First-principles data

compound; case; method; remark; result
bare Ru(0001); "reaction Ru(EtCp)2 → C14H17Ru* + H* (by C-H scission; Ru(EtCp)2 = bis(ethylcyclopentadienyl)ruthenium) at a full inhibitor layer of p-toluidine (bound by toluidine → C7H8N* + ½ H2; 1.9 per nm²), less one molecule per cell,, 1.57 nm² cell"; optB88-vdW//r2SCAN+rVV10; "not checked against measurements; a higher saddle may lie on the way"; "transition-state energy (relative to the separated reactants) -0.78 eV; activation barrier (from the adsorbed state) 1.15 eV; shift of the transition-state energy by the inhibitor (inhibited less uninhibited surface, each at its best site) 0.90 eV"
clean Cu(111) surface; "reaction Hf(NMe2)4 → Hf(NMe2)3* + NMe2* (Hf(NMe2)4 = tetrakis(dimethylamido)hafnium) at a full inhibitor layer of isopropanol (bound by iPrOH → C3H7O* + ½ H2; 3.4 per nm²), surface cell area 1.48 nm²"; r2SCAN+rVV10; "not checked against measurements; from a constrained structure, not a true saddle; the inhibitors move aside, over an unknown barrier"; "transition-state energy (relative to the separated reactants) 1.53 eV; activation barrier (from the adsorbed state) 2.17 eV"
amorphous HfO2 with 6.7 OH per nm²; "reaction [C5H7O2]* + HfCpCl3 → Cl* + [C5H7O2]Hf(C5H5)Cl2* (HfCpCl3 = trichloro(cyclopentadienyl)hafnium) at a full inhibitor layer of acetylacetone (enol) (bound by Hacac + OH* → C5H7O2* + H2O; 3.3 per nm²), 1.19 nm² cell"; rev-vdW-DF2//r2SCAN+rVV10; "not checked against measurements; from a constrained structure, not a true saddle; one patch of a glass that a learned potential made; the true top may be higher"; transition-state energy (relative to the separated reactants) 1.01 eV
clean W(110) surface; "reaction Hf(NMe2)4 → Hf(NMe2)3* + NMe2* (Hf(NMe2)4 = tetrakis(dimethylamido)hafnium) at a full inhibitor layer of acetone (bound by acetone → C3H5O* + ½ H2; 4.7 per nm²), surface cell area 1.48 nm²"; r2SCAN+rVV10; "not checked against measurements; a structure isn't fully relaxed; from a constrained structure, not a true saddle"; "transition-state energy (relative to the separated reactants) 2.72 eV; activation barrier (from the adsorbed state) 3.53 eV; shift of the transition-state energy by the inhibitor (inhibited less uninhibited surface, each at its best site) 6.30 eV"
a-SiO2 (4.1 OH/nm²); "reaction Si(OH)(OtBu)3 → C12H27O4Si* + H* (by O-H scission, and then H2O leaves to the gas; Si(OH)(OtBu)3 = tris(tert-butoxy)(hydroxy)silane) at a full inhibitor layer of (dimethylamino)trimethylsilane (bound by SiMe3(NMe2) + H* → SiC3H9* + C2H7N; 2.8 per nm²), surface cell area 1.45 nm²"; HSE06-D3(BJ)//r2SCAN+rVV10; "not checked against measurements; a higher saddle may lie on the way; an unconfirmed saddle; one patch of a glass that a learned potential made; the slab has a lower form"; "transition-state energy (relative to the separated reactants) 2.31 eV; activation barrier (from the adsorbed state) 3.11 eV; shift of the transition-state energy by the inhibitor (inhibited less uninhibited surface, each at its best site) 2.64 eV"
bare TiN(100); "reaction Mo(CO)6 → Mo(CO)5* + CO* at a full inhibitor layer of butylphosphonic acid (bound by BuPO3H2 → PC4H10O3* + ½ H2; 5.6 per nm²), 1.78 nm² cell"; r2SCAN+rVV10; "not checked against measurements; a surface atom is drawn up, over an unknown barrier; from a constrained structure, not a true saddle; its electronic state is in doubt"; "transition-state energy (relative to the separated reactants) 8.44 eV; activation barrier (from the adsorbed state) 8.75 eV; shift of the transition-state energy by the inhibitor (inhibited less uninhibited surface, each at its best site) 9.52 eV"
amorphous-like RuO2 layer on Ru(0001) with 3.8 surface OH per nm² (modelling Ru's native oxide); "reaction MoCl5 → MoCl4* + Cl* at a full inhibitor layer of 3-hexyne (bound by hexyne → C6H10*; 0.6 per nm²), surface cell area 1.57 nm²"; rev-vdW-DF2//r2SCAN+rVV10; "not checked against measurements; from a constrained structure, not a true saddle; its electronic state is in doubt; one patch of a glass that a learned potential made"; "transition-state energy (relative to the separated reactants) -1.58 eV; activation barrier (from the adsorbed state) 0.03 eV; shift of the transition-state energy by the inhibitor (inhibited less uninhibited surface, each at its best site) 0.17 eV"